Computed values

crystal, space group, system, functional, remark, result
Mg2SnSiAs4, I-4, -, r²SCAN+D3(BJ)-ATM, doubtful, effective mass of electrons 0.15 m₀
half-Heusler NbIrGe, -, [111] axis strained uniaxially by +1.5%, TM, -, E_strain -0.169 meV per atom; uniaxial stress (tension positive) 3.101 GPa
PtPd2Cd, P4/mmm, on the lattice of PtPd2In, r2SCAN, -, nearest-neighbor distance averaged over all atoms 2.825 Å; average distance from the Cd site to its 12 nearest neighbors 2.835 Å
Ti6Ga2C (titanium gallium carbide), P4/mmm, [001] axis strained uniaxially by +1%, r2SCAN, -, a 4.116 Å; unit-cell edge length c 8.059 Å; density 5.335 g cm⁻³; nearest-neighbor distance averaged over all atoms 2.419 Å; d_min(C–first shell) 2.058 Å; longest C–neighbour distance in the first coordination sphere 2.123 Å
LiPr2Se3H, Immm, -, v2-sregTM, -, net spin moment 0.57 μB/atom
Sr2In2O2Te3, C2/m, -, PBEsol, doubtful, direction-averaged optical dielectric constant 10.07; directionally averaged long-wavelength refractive index 3.173
KLiZnS2 (potassium lithium zinc sulfide), I-4m2, -, PBEsol, -, average volume per atom 19.8 Å³/atom
ZrTa3Ge4Te4, I4mm, -, HSE12s, -, theoretical bandgap energy 0.00 eV
ordered Zr0.75Ti0.25O2, P-43m, "(001) in-plane biaxial strain of +1.6%, no out-of-plane cell relaxation", r2SCAN, -, nearest-neighbor distance averaged over all atoms 2.007 Å; d_min(O–first shell) 1.864 Å; longest O–neighbour distance in the first coordination sphere 2.133 Å
HgZn2CdSSe3, Cm, -, HSE06, -, a 13.76 Å; lattice constant b 4.116 Å; unit-cell edge length c 7.204 Å; density 5.888 g cm⁻³; nearest-neighbor distance averaged over all atoms 2.472 Å; conventional unit cell angle β 99.83 °
BaCdSe2O6, R-3, -, rev-vdW-DF2, -, effective mass of electrons 1.56 m₀
A15 Nb3Pt, Pm-3n, -, PBEsol+DMFT, -, long-time d-shell moment in the paramagnet (maximum over sites) 0.164 μB; largest instantaneous d-shell magnetic moment 1.738 μB; quasiparticle mass enhancement factor m*/m_b 1.129